Calculated properties

Calculations on Mo3Co3Al2 (R32) with PET-OMat-S (machine-learned potential) (remark: without LO-TO splitting) yield a maximum zone-center phonon frequency (no LO-TO splitting) of 318 cm-1.
With HSE06 hybrid DFT, we obtain for Pt2GeSi (Fm-3m) a DOS near E_F (about ±0.2 eV) of 0.264 states/eV per atom and a mean magnitude of the group velocity on the Fermi surface of 11.98 10⁵ m/s.
Calculations on rhombohedral InSbO2 (R-3m) with MACE-MPA-0 (machine-learned potential) yield a mean atomic volume of 16.5 Å^3/atom.
With optB86b-vdW, we obtain for trigonal BiPb4 (P-3m1) a DOS near E_F (about ±0.2 eV) of 0.595 states/eV per atom.